Calculated properties

Within DFT-r2SCAN, Pd8Cu3Au8 (P-1) is found to have a ρλ product along the least favorable axis of 14.5 ×10⁻¹⁶ Ω m².
Within DFT-r2SCAN, Zr3WMn8 (P1) is found to have a ρλ product along the least favorable axis of 37.6 ×10⁻¹⁶ Ω m² and a spin polarization of the current of 2 %.